Calculated properties

When ZnH$_{4}$C$_{4}$O$_{4}$ (#15) is calculated with r2SCAN, the clamped-ion permittivity ε$_{∞}$ computed with the r2SCAN functional is 2.64.
When Ca3SbI3 (I4132) is calculated with r2SCAN, the clamped-ion permittivity ε$_{∞}$ computed with the r2SCAN functional is 4.80.
When orthorhombic CaHfO$_{3}$ (#62) is calculated with r2SCAN, the clamped-ion permittivity ε$_{∞}$ computed with the r2SCAN functional is 4.09.
When ZnC4O4·2H2O (C2/c) is calculated with r2SCAN, the clamped-ion permittivity ε$_{∞}$ computed with the r2SCAN functional is 2.84.